* Pd (Fm-3m), at 10 GPa: DFT-PBEsol calculated band gap 0.00 eV; vs experiment: Pd (Fm-3m) at ambient pressure: band gap 0 eV (a metal, no gap)